Calculated properties

With r2SCAN on HSE06 geometries, we obtain for interstitial O in cubic Y2O3 in Ia-3 (charge +1, spin 1/2, about C1 symmetry, nucleus: Y with 6 O at 2.16 to 2.32 Å, 2.29 Å from the atom with the most spin) (remark: the isotropic part lacks core polarization) a ⁸⁹Y isotropic hyperfine coupling constant of 4.51 MHz and a ⁸⁹Y dipolar hyperfine coupling constant T (A∥ = A_iso + 2T) of 0.11 MHz.